Calculated properties

We ran PET-MAD-S 1.6 (machine-learned potential) on Sb2O3 (Pccn) (-0.75% uniaxial strain along [001]) and found that its strain energy is 0.286 meV per atom and its σ_uniaxial (tensile > 0) is -0.711 GPa.
Experiment gives unstrained MgSiO3 (clinoenstatite) a refractive index of 1.66 (at 589 nm, single listed index). We ran SCAN+rVV10 on magnesium metasilicate post-perovskite (under biaxial strain of -3% in the (001) plane) and found that its R(589 nm) is 7.483 %, its refractive index n (λ = 589 nm) is 1.753, its extinction coefficient κ (λ = 589 nm) is 0.000, its refractive index n (λ = 193 nm) is 1.921 and its extinction coefficient κ (λ = 193 nm) is 0.001.
We ran HSE06 on CoCr2SnO6 (R3) (cell parameters taken from MnCr2SnO6) and found that its total magnetic moment per atom is 0.30 μ_B/atom.
We ran PET-MAD-S 1.6 (machine-learned potential) on TiGe3 (Cmcm) and found that its polycrystalline shear modulus in the Voigt-Reuss-Hill approximation is 52.99 GPa, its Young's modulus E in the Hill approximation is 133.9 GPa, its ν_H is 0.264, its longitudinal wave velocity of the polycrystalline aggregate is 5.002 km/s, its transverse wave speed c_T in a polycrystalline solid is 2.833 km/s and its Debye temperature (elastic) is 366.9 K.
When monoclinic AgCNS ([100], [010] shear strain component = +6.75%) is calculated with GW (G0W0@r2SCAN), the calculated smallest direct gap is 4.087 eV.
When InGaAl2BAs5 (Cm) is calculated with PET-OMAD-S (machine-learned potential), the Debye temperature (elastic) is 340.6 K.
We ran HSE06 on Bi2TeO6 (Aea2) and found that its calculated smallest direct gap is 2.783 eV.
We ran HSE06 on CaZrTi2O7 (C2) and found that its average electron effective mass is 2.26 m_0.